First-principles data

ωB97M-V//ωB97X-D3(BJ) predicts that the gas-phase addition of CH<sub>3</sub>OH to RuO<sub>4</sub> to form RuO<sub>2</sub>(OHCH<sub>2</sub>O)(OH) (remark: not checked against measurements) has an enthalpy of reaction at 298 K of -256.8 kJ mol⁻¹, a reaction Gibbs energy Δ<sub>r</sub>G at 100 °C and 1 bar of -204.4 kJ mol⁻¹, a reaction Gibbs energy Δ<sub>r</sub>G at 200 °C and 1 bar of -190.0 kJ mol⁻¹, a reaction Gibbs energy Δ<sub>r</sub>G at 300 °C and 1 bar of -175.8 kJ mol⁻¹ and a reaction Gibbs energy Δ<sub>r</sub>G at 400 °C and 1 bar of -161.7 kJ mol⁻¹.

r2SCAN-D4//PBE0-D3(BJ) gives the gas-phase reaction Hf(NMe2)3(OtBu) → Hf(NMe2)3(OH) + Me2C=CH2 (remark: not checked against measurements) a reaction enthalpy at 298 K of 74.4 kJ mol⁻¹.

r2SCAN-D4//PBE0-D3(BJ) predicts that the gas-phase reaction Mg(iPr-amd)2 + HF → MgF(iPr-amd) + HiPr-amd (iPr-amd: N,N'-diisopropylacetamidinato) (remark: not checked against measurements) has a reaction enthalpy at 298 K of -9.6 kJ mol⁻¹.

r2SCAN-D4//PBE0-D3(BJ) predicts that the gas-phase reaction Ge(OEt)4 + H2O → Ge(OH)(OEt)3 + EtOH (remark: not checked against measurements) has a reaction enthalpy at 298 K of 4.4 kJ mol⁻¹.

ωB97M(2)//PBE0-D3(BJ) predicts that the gas-phase reaction AlH2(EtCp) → AlH + EtCpH (EtCpH: 1-ethylcyclopentadiene) (remark: not checked against measurements) has a reaction enthalpy at 298 K of 200.2 kJ mol⁻¹.

PBE0-D3(BJ) gives the gas-phase reaction Hf(NMe2)4 + HF → HfF(NMe2)3 + HNMe2 (remark: not checked against measurements) a reaction enthalpy at 298 K of -112.5 kJ mol⁻¹ and an entropy change of the reaction at 298 K and 1 bar of 23 J/(mol K).

CCSD(T)//PBE0-D3(BJ) gives the gas-phase reaction Rh(C2H4)2Cp → Rh(C2H4)Cp + C2H4 (remark: not checked against measurements) a reaction enthalpy at 298 K of 173.2 kJ mol⁻¹.

r2SCAN-D4//ωB97X-D3(BJ) gives the gas-phase abstraction Ni(acac)2 + Cl → Ni(CH3C(O)CHC(CH2)O)(acac) + HCl (acac: acetylacetonate) (remark: the same calculation in ωB97M-V missed its lab check on transition metals' reaction enthalpies; a ground state's spin is unsure) an enthalpy of reaction at 298 K of -58.6 kJ mol⁻¹.

optB88-vdW//PBE0-D3(BJ) gives the gas-phase reaction Al(dmap)I2 → Al(CH3N(CH2)CH2CH(CH3)O)I + HI (dmap: 1-dimethylamino-2-propoxide) (remark: not checked against measurements) a reaction enthalpy at 298 K of 260.9 kJ mol⁻¹.

r2SCAN-D4//PBE0-D3(BJ) predicts that the gas-phase reaction SiH3Me + H2O → SiH2Me(OH) + H2 has a reaction enthalpy at 298 K of -83.6 kJ mol⁻¹.

PBE0-D3(BJ)//ωB97X-D3(BJ) predicts that the gas-phase protolysis Cu(acac)2 + CH3OH → Cu(CH3O)(acac) + Hacac (Hacac: acetylacetone (enol), acac: acetylacetonate) (remark: the same calculation in ωB97M-V missed its lab check on transition metals' reaction enthalpies) has an enthalpy of reaction at 298 K of 97.5 kJ mol⁻¹.

PBE0-D3(BJ)//ωB97X-D3(BJ) gives the gas-phase reaction MoCl5 + Si(O)(OSiH3)2 → Mo(OSiCl(OSiH3)2)Cl4 (second reactant: a molecular model of a silanone, which is an Si=O; surface modeled: silica) (remark: not checked against measurements) an enthalpy of reaction at 298 K of -323.6 kJ mol⁻¹.